- the first intermediate in the aqueous cleavage of the Si-O bond of Si(OSiH3)2F-OSiH3 (a cluster model of SiO2) by HF with acetic acid, 3 further explicit waters, etchant at 1 mol/L, its parts already together, associative path; at this point: adduct: B3LYP-D4/C-PCM Si–O(leaving group) distance 1.657 Å
- second transition state in the aqueous cleavage of the Si-O bond of Si(OSiH3)2(NH2)-OSiH3 (a cluster model of silicon oxynitride) by HF with H3O⁺, 3 further explicit waters, etchant at 1 mol/L, its parts already together, associative path; at this point: Si-O forms: B3LYP-D4/C-PCM Si–O(leaving group) distance 1.741 Å, magnitude of the imaginary wavenumber 68 cm-1, d(Si–O) of the forming bond 2.943 Å, angle θ between the incipient bond and the bond to the leaving group (LG) 86 °
- first intermediate in the aqueous cleavage of the Si-O bond of Si(CH2Cl)(OH)2-OSiH3 (a cluster model of a low-k film or a silane's monolayer) by HF, 3 further explicit waters, etchant at 1 mol/L, associative path; at this point: adduct: B3LYP-D4/C-PCM Si–O(leaving group) distance 1.790 Å, silicon–fluorine distance in the new bond 1.756 Å, angle of the new bond relative to the bond to the leaving group 176 °
- the first transition state in the aqueous cleavage of the Si-O bond of Si(CH3)(OH)2-OSiH3 (a cluster model of a low-k organosilicate) by water, 3 further explicit waters, in pure water, associative path; at this point: Si-O forms and 2 H transfers: B3LYP-D4/C-PCM Si–O(leaving group) distance 1.778 Å, magnitude of the imaginary wavenumber 729 cm-1, d(Si–O) of the forming bond 1.842 Å, angle θ between the incipient bond and the bond to the leaving group (LG) 172 °
- first transition state in the aqueous cleavage of the Si-O bond of Si(CH3)(OH)2-OSiH3 (a cluster model of a low-k organosilicate) by HCl, 3 further explicit waters, etchant at 1 mol/L, its parts already together, associative path; at this point: Si-Cl forms and 2 H transfers: B3LYP-D4/C-PCM Si–O(leaving group) distance 1.846 Å, magnitude of the imaginary wavenumber 436 cm-1, d(Si–Cl) of the forming bond 2.434 Å, angle θ between the incipient bond and the bond to the leaving group (LG) 174 °
- second transition state in the aqueous cleavage of the Si-O bond of Si(CH(CH3)2)(OH)2-OSiH3 (a cluster model of a low-k film or a silane's monolayer) by water (helped by H3PO4), 3 further explicit waters, etchant at 1 mol/L, associative path; at this point: Si-O breaks and H transfer: B3LYP-D4/C-PCM Si–O(leaving group) distance 2.022 Å, magnitude of the imaginary wavenumber 574 cm-1
- intermediate in the aqueous cleavage of the Si-O bond of Si(OH)3-OHf(OH)3 (a cluster model of a silicate of Hf) by water, 3 further explicit waters, in pure water, associative path; at this point: adduct: B3LYP-D4/C-PCM Si–O(leaving group) distance 1.875 Å
- third intermediate in the aqueous cleavage of the Si-O bond of Si(NH2)3-OSiH3 (a cluster model of silicon oxynitride) by HF with H3O⁺, 3 further explicit waters, etchant at 1 mol/L, its parts already together, associative path; at this point: adduct: B3LYP-D4/C-PCM Si–O(leaving group) distance 1.712 Å, silicon–fluorine distance in the new bond 1.712 Å, angle of the new bond relative to the bond to the leaving group 93 °
- first transition state in the aqueous cleavage of the Si-O bond of Si(OPO(OH)2)(OSiH3)2-OSiH3 (a cluster model of SiO2) by HF, 3 further explicit waters, etchant at 1 mol/L, associative path; at this point: Si-F forms and H transfer: B3LYP-D4/C-PCM Si–O(leaving group) distance 1.691 Å, magnitude of the imaginary wavenumber 166 cm-1, d(Si–F) of the forming bond 2.091 Å, angle θ between the incipient bond and the bond to the leaving group (LG) 179 °
- aqueous Si(CH3)2(CH2OC(O)(C(CH3)(=CH2)))-OCH3, prior to attack on the bond marked by the dash: B3LYP-D4/C-PCM Si–O(leaving group) distance 1.667 Å
- first transition state in the aqueous cleavage of the Si-O bond of Si(OH)3-OSi(OH)3 (a cluster model of SiO2) by two HF, 3 further explicit waters, etchant at 1 mol/L, its parts already together, associative path; at this point: Si-F forms: B3LYP-D4/C-PCM Si–O(leaving group) distance 1.638 Å, magnitude of the imaginary wavenumber 168 cm-1, d(Si–F) of the forming bond 2.138 Å, angle θ between the incipient bond and the bond to the leaving group (LG) 86 °
- first intermediate in the aqueous cleavage of the Si-O bond of Si(OH)2-O in the ring Si(OH)2O(Si(OH)2O)3 (a cluster model of SiO2) by acid hydrolysis with H3O⁺, 3 further explicit waters, etchant at 1 mol/L, associative path; at this point: adduct: B3LYP-D4/C-PCM Si–O(leaving group) distance 1.639 Å
- fifth intermediate in the aqueous cleavage of the Si-O bond of Si(OSi(OH)3)F2-OSi(OH)3 (a cluster model of SiO2) by F⁻, 3 further explicit waters, etchant at 1 mol/L, associative path; at this point: adduct: B3LYP-D4/C-PCM Si–O(leaving group) distance 2.109 Å
- first intermediate in the aqueous cleavage of the Si-O bond of Si(OH)3-OSiH3 (a cluster model of SiO2) by water (helped by H2SO4), 3 further explicit waters, etchant at 1 mol/L, its parts already together, associative path; at this point: adduct: B3LYP-D4/C-PCM Si–O(leaving group) distance 1.876 Å
- pre-reaction adduct for gas-phase formation of Si(CH3)3(OC6H5) and CH3OH from Si(CH3)3(OCH3) and C6H5OH, singlet; second reactant: a molecular model of a phenolic hydroxyl; surface modeled: an oxidised carbon mask, or a resist: ωB97X-D3(BJ) length of the Si–O bond that is cleaved in the reaction 1.68 Å, Si-O MBO (bond broken on reaction) 0.98, length of the H–O bond that is cleaved in the reaction 0.98 Å, H-O MBO (bond broken on reaction) 0.95, Si-O bond distance (bond that forms during the reaction) 3.81 Å, Si-O MBO (bond formed on reaction) 0.00
- the second transition state in the aqueous cleavage of the Si-O bond of Si(C2H5)(OH)2-OSiH3 (a cluster model of a low-k film or a silane's monolayer) by H3PO4, 3 further explicit waters, etchant at 1 mol/L, associative path; at this point: Si-O breaks and 3 H transfers: B3LYP-D4/C-PCM Si–O(leaving group) distance 1.956 Å, magnitude of the imaginary wavenumber 269 cm-1
- intermediate state in Si-O bond cleavage by F⁻(aq) in SiO2 modeled as the cluster Si(OSiH3)(OH)2-OSiH3, 3 further explicit waters, etchant at 1 mol/L, associative path; at this point: adduct: B3LYP-D4/C-PCM Si–O(leaving group) distance 1.674 Å, silicon–fluorine distance in the new bond 1.740 Å, angle of the new bond relative to the bond to the leaving group 90 °
- the first transition state in the aqueous cleavage of the Si-O bond of Si(CH3)-O at a corner of the cage Si4O6, whose other corners bear H (a cluster model of a low-k organosilicate) by F⁻, 3 further explicit waters, etchant at 1 mol/L, associative path; at this point: Si-F forms: B3LYP-D4/C-PCM Si–O(leaving group) distance 1.715 Å, magnitude of the imaginary wavenumber 96 cm-1, d(Si–F) of the forming bond 2.413 Å, angle θ between the incipient bond and the bond to the leaving group (LG) 177 °
- fourth intermediate in the aqueous cleavage of the Si-O bond of SiF3-OSiH3 (a cluster model of SiO2) by HO2⁻ (keeping its O-O bond), 3 further explicit waters, etchant at 1 mol/L, associative path; at this point: adduct: B3LYP-D4/C-PCM Si–O(leaving group) distance 1.937 Å
- first transition state in the aqueous cleavage of the Si-O bond of Si(OH)3-OPO(OH)2 (a cluster model of phosphosilicate glass) by HF with H3O⁺, 3 further explicit waters, etchant at 1 mol/L, its parts already together, associative path; at this point: Si-F forms and 2 H transfers: B3LYP-D4/C-PCM Si–O(leaving group) distance 1.656 Å, magnitude of the imaginary wavenumber 199 cm-1, d(Si–F) of the forming bond 2.251 Å, angle θ between the incipient bond and the bond to the leaving group (LG) 81 °
- the first transition state in the aqueous cleavage of the Si-O bond of Si(OSiH3)(OH)2-OSiH3 (a cluster model of SiO2) by NH3, 3 further explicit waters, etchant at 1 mol/L, associative path; at this point: Si-N forms: B3LYP-D4/C-PCM Si–O(leaving group) distance 1.667 Å, magnitude of the imaginary wavenumber 145 cm-1, d(Si–N) of the forming bond 2.517 Å, angle θ between the incipient bond and the bond to the leaving group (LG) 178 °
- first transition state in the aqueous cleavage of the Si-O bond of Si(C3H7)(OH)2-OSiH3 (a cluster model of a low-k film or a silane's monolayer) by acid hydrolysis with H3O⁺, 3 further explicit waters, etchant at 1 mol/L, associative path; at this point: Si-O forms and 2 H transfers: B3LYP-D4/C-PCM Si–O(leaving group) distance 1.819 Å, magnitude of the imaginary wavenumber 210 cm-1, d(Si–O) of the forming bond 2.059 Å, angle θ between the incipient bond and the bond to the leaving group (LG) 175 °
- second intermediate in the aqueous cleavage of the Si-O bond of Si(OH)3-OTi(OH)3 (a cluster model of a silicate of Ti) by acid hydrolysis with H3O⁺, 3 further explicit waters, etchant at 1 mol/L, associative path; at this point: adduct: B3LYP-D4/C-PCM Si–O(leaving group) distance 1.872 Å
- third transition state in the aqueous cleavage of the Si-O bond of SiH(OH)2-OSiH3 (a cluster model of hydrogen silsesquioxane) by H3PO4, 3 further explicit waters, etchant at 1 mol/L, associative path; at this point: Si-O breaks: B3LYP-D4/C-PCM Si–O(leaving group) distance 2.354 Å, magnitude of the imaginary wavenumber 89 cm-1